DFT results

r2SCAN+rVV10 predicts that a surface Cu atom (bonded to 9 Cu, and to O of the adsorbate; 0.2 Å above the adsorbate-free surface's top heavy atom) beside intact adsorbed AlMe2(OiPr) on clean Cu(111) surface (coverage 0.67 per nm²) has a smallest bonded Cu–Cu distance of 2.53 Å, a longest Cu–Cu bond length of 2.61 Å and a d(Cu–O_ads) of 2.01 Å.